Computed values

formula & space group & system & theory & computed E$_{g}$ [eV] & expt. \\
\hline
CsCd4Sb3 & Cmcm & - & DFT-HSE06 & 0.09 & - \\
Bi$_{2}$ZnO$_{4}$ & No. 65 & - & DFT-HSE06 & 0.00 & - \\
ordered Ga$_{0.5}$Al$_{0.5}$N & No. 33 & - & DFT-PBE & 2.86 & - \\
BaSe$_{2}$ & No. 194 & - & DD-r2SCANH with spin-orbit coupling & 3.01 & - \\
AcTeI & No. 14 & - & r2SCAN+D4 & 2.27 & - \\
Th5As6Br2 & C2 & - & r2SCAN+rVV10 & 0.00 & - \\
Hg$_{4}$F$_{9}$ & No. 166 & - & DFT-r2SCAN & 0.88 & - \\
MgThF6 & Fm-3m & - & PBE0 & 9.93 & - \\
ordered CaHf$_{0.5}$Ti$_{0.5}$O$_{3}$ & No. 146 & - & r2SCANh & 5.30 & - \\
RaBe$_{2}$N$_{2}$ & No. 140 & - & DFT-HSE06 & 1.83 & - \\
ScAlTe3 & R3m & - & DFT-HSE06 & 1.09 & - \\
NaSrP & No. 186 & - & DFT-PBE & 1.30 & - \\
Ag2HgSnS4 & P-42c & - & r2SCAN+rVV10 & 0.35 & Ag2HgSnS4 (orthorhombic): band gap = 1.45 eV (77 K) \\
NaBeN & No. 129 & - & DFT-r2SCAN & 2.39 & - \\
polar LiOsO$_{3}$ & - & - & DFT-HSE06 & 1.67 & - \\
Li$_{4}$Ag$_{2}$F$_{11}$ & No. 1 & - & DFT-r2SCAN & 0.36 & - \\
TaReB & No. 189 & spin-restricted & DFT-PBE & 0.00 & - \\
ordered Na$_{0.5}$Li$_{0.5}$ScO$_{2}$ & No. 74 & - & DFT-HSE06 & 5.38 & - \\
YZnB$_{4}$ & No. 65 & - & DFT-PBE & 0.00 & - \\
Li$_{2}$GaBO$_{4}$ & No. 20 & - & DFT-r2SCAN & 5.15 & - \\
KTaS$_{3}$ & No. 62 & - & r2SCAN+rVV10 & 1.00 & - \\
Mn$_{3}$RhPd$_{2}$As$_{3}$ & No. 38 & - & DFT-r2SCAN & 0.00 & - \\
orthorhombic B$_{6}$S & - & - & DFT-r2SCAN & 3.22 & - \\
KThTa$_{2}$N$_{5}$ & No. 123 & - & DFT-HSE06 & 0.37 & - \\